First-principles data

reaction Mo((CH3)3CN)2Cl2(g) + 9 H2O2(g) → Mo(s) + 2 CH3CN(g) + 4 CO(g) + 2 HCl(g) + 14 H2O(g) / RPBE//rev-vdW-DF2 (remark: this method missed its lab check, putting depositions too far uphill) / electronic reaction energy: -20.41 eV / reaction free energy with each gas at 1 bar (200 °C): -29.77 eV / reaction free energy with each gas at 1 bar (300 °C): -31.54 eV / reaction free energy with each gas at 1 bar (400 °C): -33.28 eV
reaction Rh(CH2CHCH2)(CO)2(g) + 17/4 O2(g) → Rh(s) + 3 CO2(g) + 2 CO(g) + 5/2 H2O(g) / rev-vdW-DF2 (remark: this method missed its lab check, putting depositions too far uphill) / electronic reaction energy: -16.84 eV / reaction free energy with each gas at 1 bar (200 °C): -18.09 eV / reaction free energy with each gas at 1 bar (300 °C): -18.36 eV / reaction free energy with each gas at 1 bar (400 °C): -18.63 eV
reaction Ru(cymene)(chd)(g) + 21 H2(g) → Ru(s) + 16 CH4(g), chd: 1,3-cyclohexadiene, cymene: p-cymene / RPBE//rev-vdW-DF2 (remark: this method missed its lab check, putting depositions too far uphill) / electronic reaction energy: -18.34 eV / reaction free energy with each gas at 1 bar (200 °C): -13.07 eV / reaction free energy with each gas at 1 bar (300 °C): -12.58 eV / reaction free energy with each gas at 1 bar (400 °C): -12.03 eV
reaction 2 Ru(EtCp)2(g) + 3 SiH2I2(g) → Ru2Si3(s) + 4 cyclo[C(CHCH3)CHCHCHCH](g) + 5 H2(g) + 3 I2(g) / optB88-vdW//rev-vdW-DF2 (remark: this method missed its lab check, putting depositions too far uphill) / electronic reaction energy: 5.49 eV / reaction free energy with each gas at 1 bar (200 °C): 0.16 eV / reaction free energy with each gas at 1 bar (300 °C): -0.80 eV / reaction free energy with each gas at 1 bar (400 °C): -1.76 eV